Simulation summary

Within DFT (r2SCAN), ZnFeRuTa (F-43m) is found to have a density of 12.10 g/cm³, a mean distance to the nearest neighbour of 2.619 Å, a lattice constant a of 6.049 Å and a mean distance from the Fe site to its 8 nearest neighbours of 2.619 Å.

MoHfTa2P4 (P3m1) was studied in DFT (r2SCAN), where its density equals 9.895 g/cm³, its mean distance to the nearest neighbour equals 2.512 Å, its lattice constant a equals 3.323 Å, its lattice constant c equals 13.34 Å and its mean distance from the Hf site to its 6 nearest neighbours equals 2.643 Å.

Within hybrid DFT (HSE06), Cs2NiF5 (P4/mmm) is found to have a density of 4.058 g/cm³, a mean distance to the nearest neighbour of 2.165 Å, a lattice constant a of 6.450 Å, a lattice constant c of 4.126 Å and a mean distance from the Ni site to its 4 nearest neighbours of 1.807 Å.

Within DFT (r2SCAN), ordered CdS0.2Se0.8 (I4/mmm) is found to have a density of 6.729 g/cm³, a mean distance to the nearest neighbour of 2.776 Å, a lattice constant a of 3.992 Å, a lattice constant c of 28.18 Å and a mean distance from the Cd site to its 6 nearest neighbours of 2.821 Å.

Within DFT (r2SCAN), Cs3KPt2H4 (P-4m2) is found to have a density of 4.760 g/cm³, a mean distance to the nearest neighbour of 2.196 Å, a lattice constant a of 5.958 Å, a lattice constant c of 8.177 Å and a mean distance from the Cs site to its 4 nearest neighbours of 3.011 Å.

Within DFT (r2SCAN), In4CuNi (P4/mmm) is found to have a density of 8.020 g/cm³, a mean distance to the nearest neighbour of 2.678 Å, a lattice constant a of 4.389 Å, a lattice constant c of 6.249 Å and a mean distance from the Cu site to its 8 nearest neighbours of 2.718 Å.

PbGe3Sn2S2Se4 (Amm2) was studied in DFT (r2SCAN), where its density equals 5.737 g/cm³, its mean distance to the nearest neighbour equals 2.639 Å, its lattice constant a equals 5.820 Å, its lattice constant b equals 5.818 Å, its lattice constant c equals 17.82 Å and its mean distance from Pb to its 6 nearest neighbours equals 2.957 Å.

Within hybrid DFT (HSE06), Pb5SnSe3Te3 (P3m1) is found to have a density of 7.794 g/cm³, a mean distance to the nearest neighbour of 3.130 Å, a lattice constant a of 4.465 Å, a lattice constant c of 21.89 Å and a mean distance from the Sn site to its 6 nearest neighbours of 3.056 Å.